Calculated properties

Formula	Symmetry	System	Theory	Remark	Result
InGa2As3	No. 156	-	GFN1-xTB (tight binding)	-	mean atomic volume 24.6 Å³ per atom
orthorhombic ZnSiN2	No. 33	+1% biaxial strain in the (001) plane, other dimensions held	PBE+D3(BJ)+U	-	calculated energy band gap 3.91 eV
Pb2ZnBr6	I4/mmm	-	r2SCAN+rVV10	-	mean atomic volume 28.0 Å³ per atom
VO2(B)	C2/m	+2% biaxial strain in the (100) plane, other dimensions held	PBE	-	mean density of states in a window of roughly ±0.4 eV centred on E_F 0.433 states/eV per atom; degree of spin polarisation around E_F 95.24 %; maximum local spin moment 0.942 μ_B; E_strained − E_unstrained 11.11 meV atom⁻¹; mean in-plane stress σ_∥ (positive = tensile) 7.155 GPa
InSb3S6	No. 160	-	LDA	doubtful: the gap is so narrow that the bands may be inverted	m_e* 0.33 m_e
ordered GaTe0.5S0.5	No. 166	-	PET-OMAD-S (machine-learned potential)	-	mean atomic volume 21.0 Å³ per atom
alpha-MoSi2	I4/mmm	-	PBE	-	mean density of states in a window of roughly ±0.2 eV centred on E_F 0.084 states/eV per atom
GaAlO3	Cm	-1.6% biaxial strain in the (001) plane	PBE	-	hole conductivity effective mass (directional harmonic mean) 3.342 m_e; E_strained − E_unstrained 6.075 meV atom⁻¹; mean in-plane stress σ_∥ (positive = tensile) -5.547 GPa